Computed values

POF3* → PF3* + O* on Ir(111) precovered with 2.9 × 10¹⁴ PF3 cm⁻², 1.03 nm² cell / optB88-vdW//rev-vdW-DF2 (remark: not checked against measurements) / ΔEr (each adsorbed species calculated separately): -0.70 eV
perovskite-type GdScO3, (001) film at +3% biaxial strain, space group Cc, pseudocubic axes a ≤ b, single domain at 0 K and fixed strain / DFT (LDA) (remark: not checked against measurements) / minimum eigenvalue of the total (electronic + ionic) dielectric tensor: 17.6 / intermediate principal static dielectric constant: 19.2 / largest eigenvalue of the static dielectric tensor: 20.9
reaction Al(N(CH3)2)(CH3)2* → Al(CH3)2* + N(CH3)2* on Mo(321) / r²SCAN+rVV10//rev-vdW-DF2 (remark: the same calculation in rev-vdW-DF2 missed its lab check) / reaction barrier measured from the adsorbed reactant: 0.12 eV / energy of the activated complex relative to the reactant in the gas phase: -3.31 eV
silicon carbide (SiC) (F-43m, cubic), intrinsic SF on (111), with 10×10²⁰ free electrons per cm³ / DFT-r2SCAN (remark: not checked against measurements) / fault energy per unit area: 79.2 mJ/m²